Calculated properties

At the r²SCAN+rVV10 level, the reaction Ru(tmm)(CO)3 → C7H5O3Ru* + H* (by C-H scission; Ru(tmm)(CO)3 = tricarbonyl(trimethylenemethane)ruthenium) at a full inhibitor layer of 3-hexyne (bound by hexyne → C6H9* + ½ H2; 3.2 per nm²), less one molecule per cell, on bare Ru(0001) (1.57 nm² cell) shows a reacting C-H distance at the transition state of 1.55 Å, a reacting H-Ru distance at the transition state of 1.66 Å and a reacting C-Ru distance at the transition state of 2.11 Å.
According to r²SCAN+rVV10, the reaction Mo(cht)(CO)3 → C10H7MoO3* + H* (by C-H scission; Mo(cht)(CO)3 = tricarbonyl(cycloheptatriene)molybdenum) at a full inhibitor layer of bis(dimethylamino)dimethylsilane (bound by SiMe2(NMe2)2 → SiC4H12N* + C2H6N*; 1.3 per nm²), less one molecule per cell, on W(110) (clean surface) (1.48 nm² of surface per supercell) has a reacting C-H distance at the transition state of 1.63 Å, a reacting H-W distance at the transition state of 1.79 Å and a reacting C-W distance at the transition state of 2.21 Å.